Calculated properties

monoclinic GaSb5 [C2/c], under an applied pressure of 6 GPa | LDA | density of states within about 0.4 eV of the Fermi level: 0.486 states/eV per atom